First-principles data

1. MgWN2 [P-6m2]: DFT-r2SCAN calculated E_g 0.7 eV
2. Ba3Nb9O14Br [P4mm]: DFT-r2SCAN atomic volume 15 Å³ per atom
3. Ca4ScGa3O10 [P21/c], (001) surface: DFT-r2SCAN surface energy σ 1.3 J/m²
4. Ca3Y2O6 [P-3m1]: DFT-r2SCAN mass density 4.28 g/cm³, energy relative to competing phases 56 meV/atom, cohesive energy of the solid 6.33 eV/atom